At the rev-vdW-DF2 level, a neutral zinc vacancy defect in tetragonal ZnMgO₂ (P4̄m2, tetragonal) (supercell of 32 atoms) shows a net spin magnetization integrated over the cell of 2 μ_B and a largest atomic spin magnetic moment of 0.261 μ_B.